DFT results

r2SCAN run on MgTi3Co4 (space group R-3m), neutral Mg_Co defect (next to 6 Co, 3 Mg and 5 Ti), 32-atom cell, from the pure elements (remark: doubtful: it includes the strain energy of another functional's geometry) finished: formation energy = 2.43 eV
r2SCAN run on Si7C5 (space group Pm), neutral V_C defect (site 1 of 5), 48-atom cell, Si-rich finished: formation energy = 2.05 eV
optPBE-vdW run on MgRh2NiC (space group P4/mmm), neutral V_Rh defect, 30-atom cell, from the pure elements (remark: doubtful: it includes the strain energy of another functional's geometry) finished: formation energy = 1.23 eV
PBEsol run on magnesium germanium phosphide (space group P-4m2), neutral P_Ge defect, 32-atom cell, from the pure elements finished: formation energy = 0.89 eV
optB88-vdW run on Sc6RuBi2 (space group P-62m), neutral H_i defect, 27-atom cell, from the pure elements (remark: doubtful: it includes the strain energy of another functional's geometry) finished: formation energy = -0.79 eV
r2SCAN run on ordered Sn0.4Ge0.6 (space group Cm), neutral Ge_Sn defect (site 1 of 4), 30-atom cell, Sn-rich finished: formation energy = 0.00 eV
PET-OMAD-S (machine-learned potential) run on Pd5CuSe8 (space group I-4m2), neutral V_Se defect (next to 4 Pd), 28-atom cell, from the pure elements finished: formation energy = 1.75 eV
r2SCAN run on Y2PbTe4 (space group P-1), neutral V_Te defect (4-fold site), 35-atom cell, from the pure elements (remark: doubtful: it includes the strain energy of another functional's geometry) finished: formation energy = 3.57 eV